Task: estimate the DFT (PBEsol) result for Re substituting for Ir (ReIr) in Ir1 Nb3 (Pm$\bar{3}$n, No. 223) (1 in every 8 substituted) (remark: doubtful).
Answer: substitutional energy 0.95 eV

Task: estimate the DFT (PBEsol) result for Y substituting for Nb (YNb) (7-fold site) in Nb5 Se4 (I4/m, No. 87) (1 in every 15 substituted).
Answer: substitutional energy -0.90 eV

Q: What does r2SCAN-L give for Na substituting for Pt (NaPt) in pyrite-type PtN$_2$ (1 in every 8 substituted) (remark: doubtful: it includes the strain energy of another functional's geometry)?
A: The substitutional energy is 1.55 eV.

Task: estimate the PET-MAD-S 1.6 (machine-learned potential) result for Se substituting for Te in MgPd7As2Te2 (I4/mmm) (1 in 4).
Answer: substitutional energy 0.19 eV

Task: estimate the DFT (LDA) result for Cu substituting for Zn (CuZn) (next to 4 Se) in S1 Se3 Zn4 (P$\bar{4}$m2, No. 115) (1 in every 16 substituted) (remark: doubtful: it includes the strain energy of another functional's geometry).
Answer: substitutional energy 1.46 eV

Task: estimate the SevenNet-0 (machine-learned potential) result for As substituting for Se (AsSe) in Hg4 S2 Se1 Te1 (Pmm2, No. 25) (1 in every 4 substituted).
Answer: substitutional energy 0.62 eV

Q: What does AM05 give for Mg substituting for Zn (site 3 of 3) in CdHg4Zn3S8 (P3m1) (1 in 9) (remark: doubtful: it includes the strain energy of another functional's geometry)?
A: The substitutional energy is -1.33 eV.

Task: estimate the r2SCAN+D3(BJ) result for Y substituting for Zr (YZr) in S2 Zr1 (P6$_3$mc, No. 186) (1 in every 8 substituted) (remark: doubtful).
Answer: substitutional energy 0.59 eV

Task: estimate the r2SCAN+rVV10 result for Ga substituting for Sn (GaSn) in O4 Sn1 Sr2 (Cmce, No. 64) (1 in every 4 substituted).
Answer: substitutional energy 1.64 eV

Q: What does DFT (r2SCAN) give for Sn substituting for As (SnAs) in As1 Pd2 Te1 (P2$_1$/c, No. 14) (1 in every 8 substituted)?
A: The substitutional energy is -0.42 eV.

Task: estimate the optPBE-vdW result for As substituting for Sn (AsSn) (site 3 of 3) in Au1 Cu1 Sn2 (P$\bar{1}$, No. 2) (1 in every 12 substituted) (remark: doubtful: it includes the strain energy of another functional's geometry).
Answer: substitutional energy 0.42 eV

Task: estimate the DFT (PBEsol) result for In substituting for Ga in V2RhGa (I4/mmm) (1 in 8).
Answer: substitutional energy 1.33 eV

Q: What does hybrid DFT (HSE06) give for Bi substituting for Sn (BiSn) in Mg3 Pd2 Ru1 Sn3 (P$\bar{6}$2m, No. 189) (1 in every 9 substituted)?
A: The substitutional energy is 0.41 eV.

Task: estimate the r2SCAN+D3(BJ)-ATM result for O substituting for N (ON) (site 2 of 4) in C1 N4 Nb1 W4 (P3m1, No. 156) (1 in every 16 substituted).
Answer: substitutional energy -0.56 eV

Q: What does WC give for Au substituting for Rh (AuRh) (next to 5 Rh and 7 Ru) in Rh7 Ru5 (P2/m, No. 10) (1 in every 14 substituted) (remark: doubtful: it includes the strain energy of another functional's geometry)?
A: The substitutional energy is 1.00 eV.

Task: estimate the hybrid DFT (HSE06) result for Lu substituting for Ba (LuBa) (8-fold site) in Ba3 In2 O6 (I4/mmm, No. 139) (1 in every 9 substituted) (remark: doubtful: it includes the strain energy of another functional's geometry).
Answer: substitutional energy -1.01 eV